Computed values

- BaPtZnAl2 (No. 107): HSEsol+SOC average volume per atom 21 Å3/atom
- HgZn3STe3 (No. 160): r2SCAN meta-GGA average volume per atom 28 Å3/atom
- YScCu2Ga2 (No. 164), under 3 GPa: SevenNet-0 (machine-learned potential) average volume per atom 17 Å3/atom
- LiCdInSe3 (No. 8), -1.2% isotropic strain within the (001) plane: r2SCAN meta-GGA average volume per atom 27 Å3/atom